PBE0-D3(BJ)//ωB97X-D3(BJ) run on gaseous La(CF3)2, name: bis(trifluoromethyl)lanthanum (remark: not checked against measurements) finished: anion vertical detachment energy (the anion is rearranged) = 1.49 eV
B2GP-PLYP-D3(BJ)//ωB97X-D3(BJ) run on gaseous WF6(SMe2), name: (dimethyl sulfide)hexafluorotungsten (remark: not checked against measurements; lacks the spin-orbit correction) finished: anion vertical detachment energy (the anion is in loosely held pieces) = 3.61 eV
B2GP-PLYP-D3(BJ)//ωB97X-D3(BJ) run on gaseous WOI, name: iodooxotungsten (remark: not checked against measurements; a ground state's spin is unsure; probably a little low, as the bonds to iodine come out too short) finished: anion vertical detachment energy = 1.93 eV
CCSD(T)//ωB97X-D3(BJ) run on gaseous (SiMeCl2)2, name: 1,1,2,2-tetrachloro-1,2-dimethyldisilane (remark: not checked against measurements) finished: anion vertical detachment energy = 1.96 eV
ωB97M-V//ωB97X-D3(BJ) run on gaseous Co(CO)(NO), name: carbonyl(nitrosyl)cobalt (remark: not checked against measurements; spin-contaminated; not a one-electron transition, so may not be a spectrum's first strong band) finished: anion vertical detachment energy = 1.96 eV
PBE0-D3(BJ)//ωB97X-D3(BJ) run on gaseous MnI(CO)3, name: tricarbonyliodomanganese (remark: not checked against measurements; probably a little low, as the bonds to iodine come out too short) finished: anion vertical detachment energy = 2.55 eV
CCSD(T)//ωB97X-D3(BJ) run on gaseous CFCl2I, name: dichlorofluoroiodomethane (remark: not checked against measurements; spin-contaminated) finished: anion vertical detachment energy = 2.61 eV
ωB97M-V//ωB97X-D3(BJ) run on gaseous HNO3, name: nitric acid (remark: not checked against measurements; spin-contaminated) finished: anion vertical detachment energy (the anion is much stretched) = 3.03 eV
B2GP-PLYP-D3(BJ)//ωB97X-D3(BJ) run on gaseous Pt(MeCp)Me, name: methyl(methylcyclopentadienyl)platinum (remark: not checked against measurements; lacks the spin-orbit correction) finished: anion vertical detachment energy (the anion is rearranged) = 2.42 eV
ωB97M-V//ωB97X-D3(BJ) run on gaseous ZrMe2, name: dimethylzirconium (remark: not checked against measurements) finished: anion vertical detachment energy = 0.74 eV
CCSD(T)//ωB97X-D3(BJ) run on gaseous P(NMe2), name: (dimethylamido)phosphorus (remark: not checked against measurements) finished: anion vertical detachment energy = 0.77 eV
PBE0-D3(BJ)//ωB97X-D3(BJ) run on gaseous IrCl2Br2, name: dibromodichloroiridium (remark: not checked against measurements) finished: anion vertical detachment energy = 4.45 eV
PBE0-D3(BJ)//ωB97X-D3(BJ) run on gaseous IrCp(CO)(PH3), name: carbonyl(cyclopentadienyl)(phosphine)iridium (remark: not checked against measurements; the ion is at best metastable) finished: anion vertical detachment energy = 1.04 eV
ωB97M-V//ωB97X-D3(BJ) run on gaseous In(O)H, name: hydridooxoindium (remark: not checked against measurements; spin-contaminated) finished: anion vertical detachment energy = 1.93 eV
CCSD(T)//ωB97X-D3(BJ) run on gaseous c-C4F6, name: hexafluorocyclobutene (remark: not checked against measurements) finished: anion vertical detachment energy = 2.03 eV
CCSD(T)//ωB97X-D3(BJ) run on gaseous ZnMeF, name: fluoro(methyl)zinc (remark: not checked against measurements; the ion is at best metastable) finished: anion vertical detachment energy = 0.88 eV